Simulation summary

free-standing (100) slab of antipolar orthorhombic (Pbca) ZrO2 with 5 cation layers, Miller indices referred to a 10.1 × 5.3 × 5.1 Å cell, clean surface by r2SCAN+rVV10 (remark: not checked against measurements; it may have no barrier to the lower form; only metastable) -> energy above the lowest structure found for this film 145 meV per cation